Simulation summary

Formula  Space group  Case  Method  Remark  Result
Al₃BN₄  -  2D form  DFT (PBE)  -  mean distance to the nearest neighbour 1.627 Å; height between the outermost atoms 0.000 Å; lattice constant a 5.969 Å; mean distance from B to its 3 nearest neighbours 1.521 Å; mean distance from Al to its 3 nearest neighbours 1.797 Å
Cs2Ni3Se4  Fmmm  (110) surface, 5.4 Å film  DFT (PBE)  -  mean distance to the nearest neighbour 2.565 Å; distance between the film's outermost nuclei 5.453 Å; shortest distance between two atoms 2.194 Å
α-molybdenum(IV) telluride  -  2D form, thickness of 3 layers  rev-vdW-DF2  -  mean distance to the nearest neighbour 2.737 Å; height between the outermost atoms 17.76 Å; mean spacing of the layers 7.062 Å
Al₄CoRh₂Ru  P4mm, No. 99  (110) slab, 4.2 Å slab  DFT (PBEsol)  -  mean distance to the nearest neighbour 2.491 Å; distance between the film's outermost nuclei 2.182 Å; shortest distance between two atoms 2.410 Å
CrVP₂Se₈  C2, No. 5  2D form, thickness of 2 layers  rVV10  -  mean distance to the nearest neighbour 2.310 Å; height between the outermost atoms 10.44 Å; mean spacing of the layers 6.450 Å
TiSnSe4  -  sheet  DFT (PBE)  -  mean distance to the nearest neighbour 2.616 Å; height between the outermost atoms 3.159 Å; lattice constant a 3.647 Å; lattice constant b 6.639 Å; mean distance from Se to its 3 nearest neighbours 2.667 Å
α-disodium disulfide  -  (10-10) slab, 17.6 Å slab  DFT (PBEsol)  -  mean distance to the nearest neighbour 2.465 Å; distance between the film's outermost nuclei 15.38 Å; shortest distance between two atoms 2.127 Å
BSbO₄  I4₁/amd, No. 141  (110) slab, 6.7 Å slab  r2SCAN meta-GGA  -  mean distance to the nearest neighbour 1.591 Å; distance between the film's outermost nuclei 6.315 Å; shortest distance between two atoms 1.469 Å
Zn₂MnCa  P4/nmm, No. 129  (100) slab, 8.1 Å slab  DFT (PBEsol)  -  mean distance to the nearest neighbour 2.495 Å; distance between the film's outermost nuclei 6.171 Å; shortest distance between two atoms 2.275 Å
ordered Hf₀.₅Zr₀.₂₅Ti₀.₂₅S₂  C2/m, No. 12  2D form, thickness of 2 layers  PBE+D3(BJ)  -  mean distance to the nearest neighbour 2.493 Å; height between the outermost atoms 8.712 Å; mean spacing of the layers 5.727 Å
CrTiBr₅Cl  -  2D form  DFT (PBEsol)  -  mean distance to the nearest neighbour 2.451 Å; height between the outermost atoms 2.954 Å; lattice constant a 6.331 Å; lattice constant b 6.370 Å; mean distance from Cl to its 2 nearest neighbours 2.368 Å; mean distance from Br to its 2 nearest neighbours 2.520 Å
D023 ZrAl3  I4/mmm  (100) surface, 10.0 Å film  DFT (PBEsol)  -  mean distance to the nearest neighbour 2.815 Å; distance between the film's outermost nuclei 8.325 Å; shortest distance between two atoms 2.782 Å
MgCdS2  P3m1  (11-20) surface, 4.0 Å film  DFT-LDA  -  mean distance to the nearest neighbour 2.368 Å; distance between the film's outermost nuclei 2.449 Å; shortest distance between two atoms 2.347 Å
disilver monofluoride  P-3m1, No. 164  (10-10) slab, 7.5 Å slab  DFT-LDA  -  mean distance to the nearest neighbour 2.311 Å; distance between the film's outermost nuclei 6.148 Å; shortest distance between two atoms 2.300 Å
ordered In₀.₅Al₀.₅Sb  R3m, No. 160  (11-20) slab, 4.4 Å slab  DFT-LDA  -  mean distance to the nearest neighbour 2.653 Å; distance between the film's outermost nuclei 2.989 Å; shortest distance between two atoms 2.608 Å
TiNaAsCl  R3m, No. 160  (11-20) slab, 3.5 Å slab  DFT-LDA  -  mean distance to the nearest neighbour 2.537 Å; distance between the film's outermost nuclei 2.577 Å; shortest distance between two atoms 2.411 Å
trigonal Te  P3121  (0001) surface, 8.0 Å film  DFT (PBE)  -  mean distance to the nearest neighbour 2.761 Å; distance between the film's outermost nuclei 5.155 Å; shortest distance between two atoms 2.761 Å
CrWSi₄  C2/m, No. 12  (100) slab, 3.8 Å slab  DFT (PBEsol)  doubtful  mean distance to the nearest neighbour 2.459 Å; distance between the film's outermost nuclei 2.425 Å; shortest distance between two atoms 2.425 Å
Sc3InAlN5  I4mm  (110) surface, 6.6 Å film  DFT-LDA  -  mean distance to the nearest neighbour 2.095 Å; distance between the film's outermost nuclei 4.622 Å; shortest distance between two atoms 1.919 Å
NbNiAl2  I-4m2  (100) surface, 5.7 Å film  DFT (PBE)  -  mean distance to the nearest neighbour 2.610 Å; distance between the film's outermost nuclei 3.982 Å; shortest distance between two atoms 2.566 Å
wolframite nickel tungsten oxide  -  (001) slab, 4.9 Å slab  DFT (PBEsol)  -  mean distance to the nearest neighbour 1.824 Å; distance between the film's outermost nuclei 4.215 Å; shortest distance between two atoms 1.776 Å
In3NPAs  P3m1  (11-20) surface, 6.0 Å film  r2SCAN meta-GGA  -  mean distance to the nearest neighbour 2.345 Å; distance between the film's outermost nuclei 4.907 Å; shortest distance between two atoms 2.078 Å
CoRh  P6₃/mmc, No. 194  (10-10) slab, 4.6 Å slab  DFT (PBE)  -  mean distance to the nearest neighbour 2.476 Å; distance between the film's outermost nuclei 3.519 Å; shortest distance between two atoms 2.392 Å
ZnNaP  P4/nmm, No. 129  (100) slab, 6.0 Å slab  DFT (PBEsol)  -  mean distance to the nearest neighbour 2.560 Å; distance between the film's outermost nuclei 4.295 Å; shortest distance between two atoms 2.291 Å
zinc-blende gallium mononitride  F-43m, No. 216  (110) slab, 6.4 Å slab  DFT (PBEsol)  -  mean distance to the nearest neighbour 1.884 Å; distance between the film's outermost nuclei 4.833 Å; shortest distance between two atoms 1.844 Å
SrCd2P2  -  (0001) film, about 15 Å thick (on the ordered crystal's own axes), with Zn for the outermost Cd  DFT (PBE)  -  mean distance to the nearest neighbour 2.711 Å; height between the outermost atoms 11.95 Å; distance from a replaced site to the nearest atom of the rest of the film 2.551 Å
carborundum  Cm, No. 8  (010) slab, 7.2 Å slab  DFT (PBEsol)  -  mean distance to the nearest neighbour 1.717 Å; distance between the film's outermost nuclei 7.208 Å; shortest distance between two atoms 1.405 Å
LiBeAs  -  (100) film, about 9 Å thick (on the ordered crystal's own axes), with Zn for the outermost Li  DFT (PBE)  -  mean distance to the nearest neighbour 2.409 Å; height between the outermost atoms 7.880 Å; distance from a replaced site to the nearest atom of the rest of the film 2.717 Å
GaNi₂Sb  Pmn2₁, No. 31  (100) slab, 5.5 Å slab  DFT (PBEsol)  -  mean distance to the nearest neighbour 2.399 Å; distance between the film's outermost nuclei 4.065 Å; shortest distance between two atoms 2.354 Å
InGaS2  R3m  sheet, 2 layers  PBE+D3(BJ)  -  mean distance to the nearest neighbour 2.443 Å; height between the outermost atoms 12.83 Å; mean spacing of the layers 7.895 Å
AlCuAsI  R3m, No. 160  2D form, 1L  PBE+D3(BJ)  -  mean distance to the nearest neighbour 2.495 Å; height between the outermost atoms 4.174 Å; lattice constant a 3.880 Å
Cd₃SSeTe  Cm, No. 8  (010) slab, 8.7 Å slab  DFT (PBEsol)  -  mean distance to the nearest neighbour 2.554 Å; distance between the film's outermost nuclei 7.352 Å; shortest distance between two atoms 2.464 Å